LDA run on Ga3InSb3As in #156 finished: D(E) averaged from about 0.2 eV below to about 0.2 eV above EF = 0.060 states/eV per atom
r2SCAN run on La2BiO2 in I4/mmm finished: D(E) averaged from about 0.2 eV below to about 0.2 eV above EF = 0.153 states/eV per atom
PBEsol run on Au2Ni in #139 (remark: doubtful: the average over energy may be far from the value at the Fermi level itself, and can even change the other way) finished: D(E) averaged from about 0.2 eV below to about 0.2 eV above EF = 0.903 states/eV per atom, average band velocity magnitude at EF = 3.455 10⁵ m/s
r2SCAN run on GaAl5 in #65, at the lattice parameters of Al5Si finished: D(E) averaged from about 0.2 eV below to about 0.2 eV above EF = 0.351 states/eV per atom
PBEsol+SOC run on MgNb2Ni3 in P4/mmm, +1.6% biaxial strain in the (001) plane, other dimensions held finished: D(E) averaged from about 0.2 eV below to about 0.2 eV above EF = 0.777 states/eV per atom
TPSS run on Ga2AgMg6 in #189 finished: D(E) averaged from about 0.2 eV below to about 0.2 eV above EF = 0.360 states/eV per atom
HISS+SOC run on La2GaAl2Ge in P-6m2, +0.5% biaxial strain in the (0001) plane finished: D(E) averaged from about 0.2 eV below to about 0.2 eV above EF = 0.351 states/eV per atom, strain energy = 0.769 meV/atom, mean in-plane stress σ∥ (positive = tensile) = 0.981 GPa
PBEsol run on MnCoP4 in P2/m, on the lattice of MnRuP4 finished: D(E) averaged from about 0.2 eV below to about 0.2 eV above EF = 0.319 states/eV per atom, spin polarization P close to the Fermi level = -41.58 %, highest spin moment of any atom = 0.520 Bohr magnetons
HSE06 run on MoAl in Cm, on the lattice of VAl finished: D(E) averaged from about 0.2 eV below to about 0.2 eV above EF = 0.468 states/eV per atom
PBEsol run on ZrCu6Al in P4/mmm finished: D(E) averaged from about 0.2 eV below to about 0.2 eV above EF = 0.572 states/eV per atom
r2SCAN+SOC run on PdIn2Au2Sb in #160 finished: D(E) averaged from about 0.2 eV below to about 0.2 eV above EF = 0.400 states/eV per atom
r2SCAN-L run on Nb2Ni3Co in R-3m, at 7.5 GPa finished: D(E) averaged from about 0.2 eV below to about 0.2 eV above EF = 1.565 states/eV per atom
HSE06 run on Ru2ScGeP in #107, at the lattice parameters of LaRu2GeP finished: D(E) averaged from about 0.2 eV below to about 0.2 eV above EF = 0.296 states/eV per atom
HISS run on TaSe2 in #166 finished: D(E) averaged from about 0.2 eV below to about 0.2 eV above EF = 0.436 states/eV per atom, average band velocity magnitude at EF = 6.226 10⁵ m/s
PBEsol run on FeSi-type AlPd, under +0.75% shear between [110] and [001] finished: D(E) averaged from about 0.2 eV below to about 0.2 eV above EF = 0.265 states/eV per atom, strain energy = 0.179 meV/atom, σ_shear = 0.543 GPa
r2SCAN+rVV10 run on hexagonal WN in #187, under +3.6% shear between [1-100] and [11-20] finished: D(E) averaged from about 0.2 eV below to about 0.2 eV above EF = 0.499 states/eV per atom, average band velocity magnitude at EF = 7.283 10⁵ m/s, strain energy = 10.55 meV/atom, σ_shear = 9.014 GPa
LAK run on HfAgZn in P-6m2 finished: D(E) averaged from about 0.2 eV below to about 0.2 eV above EF = 0.629 states/eV per atom, average band velocity magnitude at EF = 4.794 10⁵ m/s
PBEsol run on Mo5Nb3 in #115 finished: D(E) averaged from about 0.2 eV below to about 0.2 eV above EF = 0.544 states/eV per atom, VRH shear modulus G = 98.14 GPa, VRH Young's modulus = 259.6 GPa, C11 = 368.1 GPa, C12 = 211.8 GPa, C13 = 151.2 GPa
LDA run on Hf4PtAg in P4/mmm finished: D(E) averaged from about 0.2 eV below to about 0.2 eV above EF = 0.491 states/eV per atom
PBEsol run on Cu5Si in #189, uniaxial strain ε = -1% along [11-20] finished: D(E) averaged from about 0.2 eV below to about 0.2 eV above EF = 0.311 states/eV per atom, strain energy = 0.554 meV/atom, uniaxial normal stress (compression negative) = -1.438 GPa
optB88-vdW run on WTiSi in #129, at the lattice parameters of TiVSi finished: D(E) averaged from about 0.2 eV below to about 0.2 eV above EF = 0.542 states/eV per atom
r2SCAN run on Sn4Ni2Pd in #166, at 8 GPa finished: D(E) averaged from about 0.2 eV below to about 0.2 eV above EF = 0.302 states/eV per atom
r2SCAN run on Ir5Pt in Cmmm, +2% biaxial strain in the (001) plane, other dimensions held finished: D(E) averaged from about 0.2 eV below to about 0.2 eV above EF = 1.028 states/eV per atom, strain energy = 27.56 meV/atom, mean in-plane stress σ∥ (positive = tensile) = 14.48 GPa
optB88-vdW run on HfZr4Zn in P4/mmm finished: D(E) averaged from about 0.2 eV below to about 0.2 eV above EF = 1.330 states/eV per atom